{"formula": "beta-indium monoselenide", "case": "Se-site Ta (Ta_Se), 1/16 substitution", "xc": "BEEF-vdW", "remark": "doubtful: it includes the strain energy of another functional's geometry", "ΔE_sub [eV]": 5.0}
{"formula": "WMoIr3Co3", "sg": "P-6m2", "case": "Pd substituting for Co, 1 in 9", "xc": "BEEF-vdW", "remark": "doubtful: it includes the strain energy of another functional's geometry", "ΔE_sub [eV]": 0.2}
{"formula": "LaNi2Ga", "sg": "R-3m", "case": "Fe substituting for Ni, 1 in 16", "xc": "SevenNet-0 (machine-learned potential)", "ΔE_sub [eV]": 0.9}
{"formula": "Ru2Al3", "sg": "I4/mmm, #139", "case": "Ru-site Ge (Ge_Ru), 1/10 substitution", "xc": "LDA", "remark": "doubtful: it includes the strain energy of another functional's geometry", "ΔE_sub [eV]": 2.4}
{"formula": "AuGeAs2", "sg": "I-42d", "case": "Ga substituting for Au, 1 in 8", "xc": "r²SCAN+SOC", "remark": "doubtful: it includes the strain energy of another functional's geometry", "ΔE_sub [eV]": -1.1}
{"formula": "SC16 GaAs", "sg": "Pa-3", "case": "Mg substituting for Ga, 1 in 16", "xc": "r²SCAN", "ΔE_sub [eV]": -0.1}
{"formula": "LaAl", "sg": "Cmcm, #63", "case": "Al-site Ga (Ga_Al) (10-fold site), 1/16 substitution", "xc": "r²SCAN+SOC", "remark": "doubtful: it includes the strain energy of another functional's geometry", "ΔE_sub [eV]": -0.5}
{"formula": "A15 Ti3Ir", "sg": "Pm-3n", "case": "Re substituting for Ir, 1 in 8", "xc": "HSE", "ΔE_sub [eV]": 2.1}